* Ca2SnTe3 (Immm), (100) surface, 8.9 Å film: HISS electron affinity 2.9 eV
* InGa$_5$Se$_2$S$_4$ (Cm), two-dimensional (2D) nanosheet, 2 layers: TASK (remark: doubtful) electron affinity 3.6 eV
* Sn$_2$Te$_5$ (C2/m), (010) facet, 4.3 Å film: WC electron affinity 3.8 eV
* cubic TiAl$_3$, (111) facet, 4.6 Å film: HSE (remark: doubtful) electron affinity 4.2 eV
* Li$_2$SrGeS$_4$ (I$\bar{4}$2m), (100) facet, 9.8 Å film: HSE electron affinity 3.7 eV
* YScInN$_3$ (P4/nmm), (001) facet, 13.9 Å film: r²SCAN+rVV10 electron affinity 2.6 eV
* Ga3AlPSb3 (P3m1), (11-20) surface, 10.5 Å film: BEEF-vdW electron affinity 4.1 eV
* TlZnCl3 (C2/m), (001) surface, 19.4 Å film: r²SCAN electron affinity 2.8 eV
* β-TaNO, (110) facet, 3.5 Å film: GGA-PBEsol electron affinity 4.0 eV
* AgGaTe2 (P21/c), (010) surface, 4.1 Å film: SOGGA electron affinity 3.6 eV
* Ga$_3$SeS$_2$ (Cm), two-dimensional (2D) nanosheet, 1 layer: rVV10 (remark: doubtful) electron affinity 4.2 eV
* YAl3O6, (100) film, about 10 Å thick (on the ordered crystal's own axes), with In for the outermost Al: HISS (remark: doubtful: the cells may differ in a second way, such as a distortion that only some of them made, so their differences needn't come from the stated change) electron affinity 2.4 eV
* ordered AgCl$_{0.5}$Br$_{0.5}$ (I$\bar{4}$2d), (110) facet, 6.4 Å film: r²SCAN electron affinity 4.3 eV
* inverse perovskite Ba$_3$GeO (Pnma), (001) facet, 7.4 Å film: r²SCAN+D3(BJ) electron affinity 1.5 eV
* SrHOBr (C2/m), (010) surface, 4.2 Å film: r²SCAN+D3(BJ) electron affinity 1.5 eV
* ScSeS (P-1), (100) surface, 14.9 Å film: GGA-PBEsol electron affinity 4.1 eV